Computed values

Calculations on Sc3InN4 [P4/mmm] (+2% uniaxial strain along [100], other dimensions held) with GGA-PBEsol yield a nearest-neighbor distance averaged over all atoms of 2.231 Å, a min. N–1NN distance of 2.195 Å and a longest N bond length in the first coordination shell of 2.350 Å.
With HSEsol, we obtain for a 2D sheet of CuF₂ (strained +2.4% along both in-plane axes) a valence band maximum below the vacuum level of 9.79 eV.